Calculated properties

- the reaction Ru(hfac)(CO)* → Ru(CO)* + hfac* on Ru(0001), hfac: hexafluoroacetylacetonate: harmonic transition-state theory on optB88-vdW//rev-vdW-DF2 (remark: the same calculation in rev-vdW-DF2 missed its lab check on barriers; the saddle has no imaginary mode on a rigid slab) log10 of the forward rate constant in s⁻¹ at 200 °C 5.8, log10 of the forward rate constant in s⁻¹ at 300 °C 7.1, log10 of the forward rate constant in s⁻¹ at 400 °C 7.9, lg(k_rev/s⁻¹) at 300 °C, site-normalised, unit coverages 8.7